DFT results

An O atom (bonded to 2 Ga and 1 Zn; 2.65 Å from the defect) at interstitial H (charge -1; as a hydroxyl; nearest metals Ga at 2.5 Å, Zn at 2.6 Å, Zn at 2.6 Å, In at 2.6 Å and Zn at 2.7 Å) in amorphous multicomponent oxide with In, Ga and Zn cations in a mole ratio of 1:1:4 was studied in DFT-r2SCAN (remark: such values missed their lab check; a learned potential made the glass; it may ionize in a larger cell; metals trap two of the electrons, and in HSE06 such forms are almost never as stable as charge +1), where its ¹⁷O quadrupolar coupling constant C_Q equals 5.41 MHz and its EFG asymmetry parameter η equals 0.32.
Within r2SCAN with semicore states, an O atom (bonded to 2 In, 1 Ga and 1 Zn at 1.90 to 2.40 Å) in amorphous InGaZnO4 of low density (5.53 g/cm³) (defect-free, quenched sample 1) (remark: such values missed their lab check; a learned potential made the glass) is found to have a ¹⁷O quadrupolar coupling constant C_Q of 2.89 MHz.
Within HSE06 on r2SCAN geometries, an O atom (bonded to 1 In, 1 Ga and 1 Zn; 3.90 Å from the defect) at an O vacancy (charge 0; the missing O was bonded to 2 In and 2 Zn; nearest metals Zn at 1.6 Å, Zn at 1.9 Å, In at 2.1 Å, In at 2.5 Å and Ga at 3.4 Å) in amorphous multicomponent oxide with In, Ga and Zn cations in a mole ratio of 2:1:1 (remark: such values missed their lab check; a learned potential made the glass; the sign means little, as η is near 1) is found to have a ¹⁷O quadrupolar coupling constant C_Q of 4.46 MHz.
Within HSE06 on r2SCAN geometries, an O atom (bonded to 3 In and 1 Ga; 2.60 Å from the defect) at an O vacancy (charge 0; the missing O was bonded to 2 In and 2 Ga; nearest metals In at 2.1 Å, In at 2.1 Å, Ga at 2.1 Å, Ga at 2.4 Å and In at 3.5 Å) in amorphous multicomponent oxide with In, Ga and Zn cations in a mole ratio of 3:2:1 (remark: such values missed their lab check; a learned potential made the glass) is found to have a ¹⁷O quadrupolar coupling constant C_Q of -3.68 MHz.
Within HSE06 on r2SCAN geometries, an O atom (bonded to 2 In and 1 Ga; 1.64 Å from the defect) at an O vacancy (charge +2; the missing O was bonded to 1 In and 2 Ga; nearest metals Ga at 1.7 Å, Ga at 1.9 Å, In at 2.2 Å, In at 3.2 Å and Ga at 3.5 Å) in amorphous In-Ga oxide (In:Ga = 1:2) (remark: such values missed their lab check; a learned potential made the glass) is found to have a ¹⁷O quadrupolar coupling constant C_Q of 5.07 MHz.
Within DFT-r2SCAN, an O atom (bonded to 3 In and 1 Ga; 3.33 Å from the defect) at an O vacancy holding one H (charge -1; as H on metal; the missing O was bonded to 3 In and 1 Ga; nearest metals Ga at 1.7 Å, In at 1.8 Å, In at 2.5 Å, Ga at 3.6 Å and Ga at 3.7 Å) in amorphous In-Ga oxide (In:Ga = 1:1) (remark: such values missed their lab check; a learned potential made the glass; metals trap two of the electrons, and in HSE06 such forms are almost never as stable as charge +1) is found to have a ¹⁷O quadrupolar coupling constant C_Q of -1.37 MHz and an EFG asymmetry parameter η of 0.85.
An O atom (bonded to 1 In and 3 Zn; 3.78 Å from the defect) at interstitial H (charge +1; as a hydroxyl; nearest metals Zn at 2.5 Å, Zn at 2.5 Å, Zn at 2.6 Å, Zn at 2.6 Å and Zn at 2.6 Å) in amorphous In-Zn oxide (In:Zn = 1:3) was studied in DFT-r2SCAN (remark: such values missed their lab check; a learned potential made the glass; includes a lasting rearrangement of the glass), where its ¹⁷O quadrupolar coupling constant C_Q equals -2.47 MHz and its EFG asymmetry parameter η equals 0.72.
Within DFT-r2SCAN, an O atom (bonded to 4 In; 3.25 Å from the defect) at interstitial H (charge +1; as a hydroxyl; nearest metals In at 2.6 Å, In at 2.6 Å, In at 3.0 Å, In at 3.1 Å and In at 3.2 Å) in amorphous In-Ga-Zn oxide (In:Ga:Zn = 10:1:1) (remark: such values missed their lab check; a learned potential made the glass; includes a lasting rearrangement of the glass) is found to have a ¹⁷O quadrupolar coupling constant C_Q of 3.46 MHz and an EFG asymmetry parameter η of 0.60.
Within HSE06 on r2SCAN geometries, an O atom (bonded to 3 In and 1 Zn at 2.09 to 2.14 Å) in amorphous In-Zn oxide (In:Zn = 2:1) (defect-free, quenched sample 2) (remark: such values missed their lab check; a learned potential made the glass) is found to have a ¹⁷O quadrupolar coupling constant C_Q of -2.69 MHz.
An O atom (bonded to 1 In and 2 Ga; to 1 In, 1 Ga and 1 Zn without the defect; 2.31 Å from the defect) at an O vacancy (charge +2; the missing O was bonded to 1 In and 2 Ga; nearest metals Ga at 2.2 Å, In at 2.6 Å, Ga at 3.0 Å, Zn at 3.4 Å and In at 3.5 Å) in amorphous In-Ga-Zn oxide (In:Ga:Zn = 1:3:2) was studied in HSE06 on r2SCAN geometries (remark: such values missed their lab check; a learned potential made the glass; includes a lasting rearrangement of the glass), where its ¹⁷O quadrupolar coupling constant C_Q equals 5.73 MHz.
An O atom (bonded to 1 In and 2 Zn at 1.89 to 2.02 Å) in amorphous multicomponent oxide with In, Ga and Zn cations in a mole ratio of 4:2:3 (undefected host, quenched structure no. 1) was studied in HSE06 on r2SCAN geometries (remark: such values missed their lab check; a learned potential made the glass), where its ¹⁷O quadrupolar coupling constant C_Q equals 4.94 MHz.
An O atom (bonded to 1 Ga and 2 Zn; 3.03 Å from the defect) at an O vacancy holding one H (charge +1; as H on metal; the missing O was bonded to 1 In, 1 Ga and 1 Zn; nearest metals Ga at 1.6 Å, In at 2.1 Å, Zn at 2.4 Å, Zn at 3.2 Å and Zn at 3.3 Å) in amorphous In-Ga-Zn oxide (In:Ga:Zn = 1:1:2) was studied in HSE06 on r2SCAN geometries (remark: such values missed their lab check; a learned potential made the glass), where its ¹⁷O quadrupolar coupling constant C_Q equals 4.72 MHz.
An O atom (neighbours Ga at 1.86 Å (which has 4 O), Zn at 1.99 Å (4 O), In at 2.20 Å (6 O), In at 2.22 Å (5 O); 3.96 Å from the defect) at an O vacancy holding one H (charge +1; as H on metal; the missing O was bonded to 3 In and 1 Zn; nearest metals In at 2.0 Å, In at 2.2 Å, Zn at 2.2 Å, In at 2.7 Å and In at 3.5 Å) in amorphous multicomponent oxide with In, Ga and Zn cations in a mole ratio of 5:1:3 was studied in DFT-r2SCAN (remark: such values missed their lab check; a learned potential made the glass), where its ¹⁷O quadrupolar coupling constant C_Q equals -3.19 MHz and its EFG asymmetry parameter η equals 0.23.
Within DFT-r2SCAN, an O atom (bonded to 2 Ga and 1 Zn; 2.99 Å from the defect) at an O vacancy holding one H (charge -1; as H on metal; the missing O was bonded to 1 Ga and 3 Zn; nearest metals Ga at 1.5 Å, Zn at 1.7 Å, Zn at 1.8 Å, Zn at 2.0 Å and Ga at 3.3 Å) in amorphous Ga-Zn oxide (Ga:Zn = 1:1) (remark: such values missed their lab check; a learned potential made the glass; metals trap two of the electrons, and in HSE06 such forms are almost never as stable as charge +1) is found to have a ¹⁷O quadrupolar coupling constant C_Q of 4.22 MHz and an EFG asymmetry parameter η of 0.56.
An O atom (bonded to 3 Ga at 1.87 to 2.03 Å) in amorphous In-Ga-Zn oxide (In:Ga:Zn = 1:4:1) (defect-free, quenched sample 2) was studied in DFT-r2SCAN (remark: such values missed their lab check; a learned potential made the glass; the sign means little, as η is near 1), where its ¹⁷O quadrupolar coupling constant C_Q equals -4.11 MHz and its EFG asymmetry parameter η equals 0.95.
An O atom (bonded to 2 In, 1 Ga and 1 Zn; 2.74 Å from the defect) at an O vacancy (charge 0; the missing O was bonded to 2 In and 1 Ga; nearest metals In at 1.5 Å, In at 1.6 Å, Ga at 2.9 Å, Ga at 3.1 Å and In at 3.4 Å) in amorphous multicomponent oxide with In, Ga and Zn cations in a mole ratio of 3:1:2 was studied in HSE06 on r2SCAN geometries (remark: such values missed their lab check; a learned potential made the glass; it may ionize in a larger cell; includes a lasting rearrangement of the glass), where its ¹⁷O quadrupolar coupling constant C_Q equals 2.95 MHz.